O₂Si (P6₂22), +1.6% [0001] uniaxial strain | r²SCAN | mean transverse strain -0.663 %
AgCu (R-3m), +0.75% uniaxial strain along [0001] | r²SCAN | mean transverse strain -0.207 %
anti-CdI2-type OTi₂, +0.5% [0001] uniaxial strain | r²SCAN | mean transverse strain -0.122 %
CdBi2S4 (R-3m), +0.75% uniaxial strain along [1-100] | HSE06+D3 | mean transverse strain -0.240 %
trirutile MgO₆Ta₂, -3% [110] uniaxial strain | HSE | mean transverse strain 0.446 %
AuCuLa₂Pt₂Zn₄ (P4̄m2), +2.25% [110] uniaxial strain | r²SCAN | mean transverse strain -1.019 %
Au₂InZr₃ (P4/mmm), -1% [001] uniaxial strain | r²SCAN | mean transverse strain 0.422 %
Ru4Pd4Ni (I4/mmm), +3% uniaxial strain along [001] | r²SCAN | mean transverse strain -1.003 %
In2Al5As6Sb (R3m), -0.75% uniaxial strain along [1-100] | r²SCAN | mean transverse strain 0.184 %
BN (P6̄m2), +1% [11̄00] uniaxial strain | r2SCAN+rVV10 | mean transverse strain -0.090 %
BaFeO₈S₂ (P3̄m1), -1.5% [0001] uniaxial strain | HSE | mean transverse strain 0.354 %
Mg2SiS4 (P-3m1), +1% uniaxial strain along [11-20] | HSE | mean transverse strain -0.272 %